amorphous Ga-Zn oxide (Ga:Zn = 1:1), Ga atom (neighbours O at 1.83, 1.85, 1.86 and 1.98 Å; nearest metal Zn at 3.01 Å; 3.7 Å from the defect) at interstitial H (charge +1; as a hydroxyl; nearest metals Ga at 2.4 Å, Zn at 2.4 Å, Ga at 3.0 Å, Zn at 3.1 Å and Zn at 3.5 Å)
functional: r2SCAN
remark: not checked against measurements; a learned potential made the glass; without the cell's charged background, about 0.2 eV higher per unit of positive charge; with the core hole its sign may differ
initial-state Ga 1s core-level binding energy shift relative to the Ga average in the defect-free film: 0.34 eV
defect-induced initial-state shift in the Ga 1s binding energy of the same atom: 0.32 eV

In-Ga-O in the amorphous phase (In:Ga at. ratio 1:2), Ga atom (bonded to 4 O; 3.38 Å from the defect) at interstitial H (charge +1; as a hydroxyl; nearest metals Ga at 2.2 Å, Ga at 2.4 Å, Ga at 2.5 Å, In at 2.9 Å and Ga at 3.3 Å)
functional: r2SCAN
remark: not checked against measurements; a learned potential made the glass; without the cell's charged background, about 0.2 eV higher per unit of positive charge; with the core hole its sign may differ
initial-state Ga 1s core-level binding energy shift relative to the Ga average in the defect-free film: 0.01 eV
defect-induced initial-state shift in the Ga 1s binding energy of the same atom: 0.02 eV

In-Ga-O in the amorphous phase (In:Ga at. ratio 1:5), Ga atom (bonded to 5 O; to 4 O without the defect; 3.31 Å from the defect) at interstitial H (charge -1; as H on metal; nearest metals Ga at 1.5 Å, Ga at 2.2 Å, Ga at 2.6 Å, Ga at 3.2 Å and Ga at 3.3 Å)
functional: r2SCAN
remark: not checked against measurements; a learned potential made the glass; usually not the lowest form at this charge; without the cell's charged background, about 0.2 eV higher per unit of positive charge; with the core hole its sign may differ
initial-state Ga 1s core-level binding energy shift relative to the Ga average in the defect-free film: -0.24 eV
defect-induced initial-state shift in the Ga 1s binding energy of the same atom: 0.01 eV

Ga-Zn-O in the amorphous phase (Ga:Zn at. ratio 5:1), Ga atom (neighbours O at 1.85, 1.88 and 1.89 Å; H at 1.56 Å; nearest metal Ga at 2.92 Å; 1.56 Å from the defect) at interstitial H (charge -1; as H on metal; nearest metals Ga at 1.6 Å, Ga at 2.6 Å, Ga at 2.7 Å, Ga at 2.8 Å and Zn at 2.9 Å)
functional: r2SCAN
remark: not checked against measurements; a learned potential made the glass; usually not the lowest form at this charge; without the cell's charged background, about 0.2 eV higher per unit of positive charge; with the core hole its sign may differ
initial-state Ga 1s core-level binding energy shift relative to the Ga average in the defect-free film: 0.29 eV
defect-induced initial-state shift in the Ga 1s binding energy of the same atom: 0.28 eV

amorphous In-Ga-Zn-O (In:Ga:Zn = 1:4:1), Ga atom (bonded to 5 O; 2.63 Å from the defect) at interstitial H (charge +1; as a hydroxyl; nearest metals Ga at 2.5 Å, Ga at 2.6 Å, Ga at 2.6 Å, Ga at 3.1 Å and Ga at 3.2 Å)
functional: r2SCAN
remark: not checked against measurements; a learned potential made the glass; without the cell's charged background, about 0.2 eV higher per unit of positive charge; with the core hole its sign may differ
initial-state Ga 1s core-level binding energy shift relative to the Ga average in the defect-free film: -0.24 eV
defect-induced initial-state shift in the Ga 1s binding energy of the same atom: 0.04 eV

Ga-Zn-O in the amorphous phase (Ga:Zn at. ratio 2:1), Ga atom (bonded to 4 O; 3.84 Å from the defect) (the higher in shift of 2 such) at an O vacancy with one H 2.5 Å away (charge -1; as H on metal; the missing O was bonded to 2 Ga and 2 Zn; the metals nearest to the vacant site are Zn at 1.6 Å, Ga at 2.1 Å, Ga at 2.2 Å, Zn at 2.4 Å and Ga at 3.6 Å)
functional: r2SCAN
remark: not checked against measurements; a learned potential made the glass; metals trap two of the electrons; without the cell's charged background, about 0.2 eV higher per unit of positive charge; with the core hole its sign may differ
initial-state Ga 1s core-level binding energy shift relative to the Ga average in the defect-free film: -0.01 eV
defect-induced initial-state shift in the Ga 1s binding energy of the same atom: -0.43 eV